DFT results

C<sub>6</sub>H<sub>4</sub>Br<sub>2</sub>O<sub>2</sub>Se (space group No. 7)
functional: rVV10
formation enthalpy: -0.16 eV/atom

HfZr<sub>2</sub>Hg<sub>3</sub> (space group No. 139), in the HfZr<sub>2</sub>Zn<sub>3</sub> lattice
functional: GGA-PBEsol
remark: doubtful: the average over energy may be far from the value at the Fermi level itself, and can even change the other way
density of electronic states g(E) within roughly 0.4 eV on either side of the Fermi level: 0.688 states/eV per atom

Mg<sub>2</sub>Y<sub>6</sub>N (space group No. 225)
functional: LDA
density of electronic states g(E) within roughly 0.2 eV on either side of the Fermi level: 1.248 states/eV per atom

cubic BaFeO<sub>3</sub>, +2.4% [111] uniaxial strain
functional: r²SCAN
density of electronic states g(E) within roughly 0.2 eV on either side of the Fermi level: 0.133 states/eV per atom
spin polarisation near the Fermi level: 73.13 %
highest spin moment of any atom: 3.473 μB
energy relative to the unstrained structure: 5.777 meV/atom
uniaxial normal stress (compression negative): 6.524 GPa

RbAlP (space group No. 12), -0.8% [010] uniaxial strain
functional: r²SCAN
harmonic mean of the directional hole effective masses: 0.492 m_0
energy relative to the unstrained structure: 0.384 meV/atom
uniaxial normal stress (compression negative): -0.581 GPa

CrCo3Sb4 (space group P-3m1), spins parallel
functional: GGA-PBEsol
a-axis lattice constant: 3.883 Å
length of lattice vector c: 10.40 Å
calculated density: 8.757 g cm⁻³
mean nearest-neighbor separation: 2.557 Å

MnCoFe<sub>2</sub> (space group No. 123), +0.75% [001] uniaxial strain
functional: rSCAN
density of electronic states g(E) within roughly 0.2 eV on either side of the Fermi level: 0.495 states/eV per atom
Fermi velocity averaged over the Fermi surface: 2.677 10⁵ m/s
spin polarisation near the Fermi level: 61.77 %
highest spin moment of any atom: 2.760 μB

YB<sub>6</sub> (yttrium hexaboride) (space group No. 221), +3% [111] uniaxial strain
functional: sX-LDA
density of electronic states g(E) within roughly 0.2 eV on either side of the Fermi level: 0.109 states/eV per atom

15R-carborundum (space group No. 160)
functional: OFR2
harmonic mean of the directional hole effective masses: 0.600 m_0
lab value: SiC (α, P63mc): hole mass 1 m_e (weighted average)

Pd<sub>3</sub>Pt<sub>2</sub>Ni<sub>3</sub> (space group No. 160), in the Fe<sub>3</sub>Pt<sub>2</sub>Ni<sub>3</sub> lattice
functional: r²SCAN
magnetic moment: 0.51 μB per atom

FeCoNi<sub>2</sub> (space group No. 139), under biaxial strain of -2.4% in the (001) plane
functional: GGA-PBEsol
volume per atom: 10.3 Å³/atom

HfPdNiAl (space group No. 216)
functional: LDA
formation enthalpy: -0.72 eV/atom